| compound | symmetry | case | method | mean outward relaxation of the nearest neighbours around the defect [Å] | maximum change in position of a host atom [Å] |
|---|---|---|---|---|---|
| NbVO5 | Cc, #9 | neutral vacancy on the vanadium sublattice (v(V)), 28-atom host supercell | GGA-PBE | -0.337 | 1.345 |